Formula  System  Method  Remark  Result
indium zinc oxide (amorphous, 2 In per 1 Zn)  In atom (bonded to 6 O; 3.90 Å from the defect) at interstitial H (charge -1; as H on metal; nearest metals In at 1.8 Å, In at 2.1 Å, In at 2.4 Å, Zn at 3.0 Å and Zn at 3.1 Å)  HSE06 on r2SCAN geometries  such values missed their lab check, which had only other elements; a learned potential made the glass; usually not the lowest form at this charge; the sign means little, as η is near 1  quadrupole coupling C_Q of ¹¹⁵In -199 MHz
indium gallium oxide (amorphous, 2 In per 1 Ga)  In atom (bonded to 5 O; to 6 O without the defect; 2.61 Å from the defect) at an O vacancy holding two H (charge +2; as one H on metal and a hydroxyl; the missing O was bonded to 1 In and 2 Ga; nearest metals Ga at 1.8 Å, Ga at 2.0 Å, In at 2.6 Å, In at 3.3 Å and In at 3.3 Å)  HSE06 on r2SCAN geometries  such values missed their lab check, which had only other elements; a learned potential made the glass; includes a lasting rearrangement of the glass  quadrupole coupling C_Q of ¹¹⁵In 188 MHz
amorphous In-Ga-Zn oxide (In:Ga:Zn = 3:2:1)  In atom (bonded to 6 O; 3.74 Å from the defect) at an O vacancy with one H 6.8 Å away (charge +1; as H on metal; the missing O was bonded to 2 In, 1 Ga and 1 Zn; the metals nearest to the vacant site are Zn at 1.9 Å, In at 1.9 Å, Ga at 2.3 Å, In at 2.5 Å and In at 3.4 Å)  r2SCAN  such values missed their lab check, which had only other elements; a learned potential made the glass; includes a lasting rearrangement of the glass  quadrupole coupling C_Q of ¹¹⁵In 209 MHz; field-gradient asymmetry η 0.79
indium zinc oxide (amorphous, 5 In per 1 Zn)  In atom (neighbours O at 2.13, 2.15, 2.16, 2.18, 2.25 and 2.26 Å; nearest metal In at 3.20 Å; 2.8 Å from the defect) at interstitial H (charge +1; as a hydroxyl; nearest metals In at 2.6 Å, In at 2.7 Å, In at 2.8 Å, In at 2.9 Å and In at 3.0 Å)  HSE06 on r2SCAN geometries  such values missed their lab check, which had only other elements; a learned potential made the glass  quadrupole coupling C_Q of ¹¹⁵In -75 MHz; field-gradient asymmetry η 0.71
indium gallium oxide (amorphous, 3 In per 1 Ga)  In atom (bonded to 6 O; 3.18 Å from the defect) at an O vacancy holding two H (charge +2; as one H on metal and a hydroxyl; the missing O was bonded to 3 In and 1 Ga; nearest metals Ga at 2.0 Å, In at 2.1 Å, In at 2.2 Å, In at 2.4 Å and In at 3.6 Å)  LAK on r2SCAN geometries  such values missed their lab check, which had only other elements; a learned potential made the glass  quadrupole coupling C_Q of ¹¹⁵In 152 MHz